Simulation summary

compound; symmetry; functional; result
TiPt₂Ga₂; Pmmn; DFT-r2SCAN; resistivity times mean free path along worst axis 57.7 ×10⁻¹⁶ Ω m²
La₆PtSn₂; P6̄2m; DFT-r2SCAN; "electrons per atom (filled shells, Sn 5s) 1.4; band centre from the Fermi level (filled shells, Sn 5s) -6.93 eV; electrons per atom (filled shells, Sn 5p) 2.9; band centre from the Fermi level (filled shells, Sn 5p) -1.60 eV"
Y₃Co₂Si₄; C2/m; DFT-r2SCAN; "mean Bader charge (Y) 1.61 e; mean Bader charge (Co) -0.70 e; mean Bader charge (Si) -0.86 e"
BaSr₃N₂H₂; Cm; r2SCAN shifted to the HSE06 gap; "refractive index at 589 nm (along b) 2.46; refractive index at 589 nm (along c) 2.46; refractive index at 589 nm (perpendicular to the bc plane) 2.52"
YB₂C; P4₂/mbc; DFT-r2SCAN; "permittivity at 633 nm (ε1) 0.10; permittivity at 633 nm (ε2) 7.3"
Cs₂PbSe₂S; C2/m; r2SCAN+rVV10; "band centre from the valence band top (filled shells, Se 4p) -0.72 eV; electrons per atom (filled shells, S 3p) 4.7; band centre from the valence band top (filled shells, S 3p) -1.66 eV"
K₂IF₇; C2/c; DFT-HSE06; "calculated least direct gap 5.02 eV; calculated band gap with spin-orbit coupling 4.78 eV; calculated least direct gap with spin-orbit coupling 4.84 eV"
Ba₂Au₃Ga₄Sb; P4̄m2; DFT-r2SCAN; resistivity times mean free path along worst axis 81.7 ×10⁻¹⁶ Ω m²
AcMn₂H₆; P6/mmm; DFT-r2SCAN; volume 10.0 Å³ per atom
Sc₃Mg₆Ag; P2₁/m; DFT-r2SCAN; "states at the Fermi level per eV per atom of its element (Sc 3d) 1.15; states at the Fermi level per eV per atom of its element (Ag 4d) 0.025"
BaCu₃Al₂; Cmcm; DFT-r2SCAN; "mean Bader basin volume (Ba) 26.6 Å³; mean Bader basin volume (Cu) 21.4 Å³; mean Bader basin volume (Al) 10.8 Å³"
AuInS₂; P2/c; DFT-HSE06; calculated band gap 1.49 eV
TaNi15Ge4; P4/mmm; DFT-r2SCAN; "nearest neighbours (Ni–Ge) 2.47 Å; nearest neighbours (Ni–Ni) 2.50 Å; nearest neighbours (Ta–Ni) 2.52 Å"
YRu2RhB; P4/mmm; DFT-r2SCAN; "interband ε2 (3 eV) 24; interband ε2 (5 eV) 12"
Sr₂PtCu₃; Pmm2; DFT-r2SCAN; "colour CIELAB (L*) 73; colour CIELAB (a*) 1; colour CIELAB (b*) -1; colour CIELAB (C*) 2"
SrPtCu; Imma; DFT-r2SCAN; resistivity times mean free path along worst axis 27.8 ×10⁻¹⁶ Ω m²